{"formula": "Cr₂MnP", "sg": "I4̄2m", "xc": "DFT-PBE", "volume per atom [Å3/atom]": 11}
{"formula": "MgRh3", "sg": "Pm-3m", "xc": "DFT-r2SCAN", "volume per atom [Å3/atom]": 14}